DFT results

With r2SCAN ΔSCF on HSE06 geometries, we obtain for an added Sn atom (bonded to 5 O at 1.98 to 2.28 Å and 1 F at 2.10 Å; 4.1 Å into the amorphous InGaZnO4 from the interface) at Sn on Ga's site with added F (charge 0; 5.0 Å into the amorphous InGaZnO4 from the interface) in a stack of a-SiO₂/a-InGaZnO₄ stack (model 2) (remark: atoms' shifts narrowly missed their lab check; one small model of the interface) a core-level Sn 3d5/2 binding energy (from the valence band maximum of amorphous InGaZnO4, calibrated to one measured line) of 485.23 eV.
Calculations on a Sn atom (bonded to 4 O, and to Cu of the surface) of intact adsorbed Sn(OMe)4 on bare Cu(111) slab (coverage = 1.14/nm2) with r2SCAN ΔSCF on r2SCAN+rVV10 geometries (remark: its lab check passed, but had no case like this; partly dissociated, with a bond stretched by over 18%; its calibration, in a metal, may not carry over) yield a core-level Sn 3d5/2 binding energy (from the Fermi level, calibrated to one measured line) of 485.48 eV.
Calculations on a Sn atom (in C6H18N3Sn; bonded to 3 N, and to 2 O of the surface) of the adsorbed product of the step O-H* + Sn(NMe2)4 → O-Sn(NMe2)3* + HNMe2 on hydroxylated monoclinic HfO₂ (-111) facet with 2.3 terminal OH and 2.3 μ-OH groups per nm² (coverage = 0.76/nm2) with r2SCAN ΔSCF on r2SCAN+rVV10 geometries (remark: its lab check passed, but had no case like this; its calibration, in a metal, may not carry over; the product may have lower forms) yield a core-level Sn 3d5/2 binding energy (from the vacuum level of the adsorbate-free surface, calibrated to one measured line) of 491.37 eV.
Calculations on a Sn atom (in ClHOSn; bonded to O and Cl, and to 2 O of the surface) of the adsorbed product of the step O-SnCl3* + H2O → O-SnCl2(OH)* + HCl (earlier: SnCl4 binds at O-H and loses Cl as HCl) on hydroxylated wurtzite ZnO(0001) (5.6 bridging OH/nm²) (coverage = 0.92/nm2) with r2SCAN ΔSCF on r2SCAN+rVV10 geometries (remark: its lab check passed, but had no case like this; the slab has an unscreened polarization field; the slab's own field lowers the top's lines by roughly 0.2 eV against the substrate's; its calibration, in a metal, may not carry over; the product may have lower forms; less sure, as electrons probably drifted into a level that the hole pulls down) yield a core-level Sn 3d5/2 binding energy (from the vacuum level of the adsorbate-free surface, calibrated to one measured line) of 490.01 eV.
Calculations on an added Sn atom (bonded to 5 O at 1.96 to 2.13 Å; 0.5 Å into the amorphous InGaZnO4 from the interface) at Sn on Ga's site with added H (charge +2; 1.1 Å into the amorphous InGaZnO4 from the interface) in a stack of amorphous Al₂O₃ film on amorphous InGaZnO₄ with HSE06 ΔSCF (remark: atoms' shifts narrowly missed their lab check; one small model of the interface; includes a wider rearrangement of the stack) yield a core-level Sn 3d5/2 binding energy (from the valence band maximum of amorphous InGaZnO4, calibrated to one measured line) of 485.19 eV.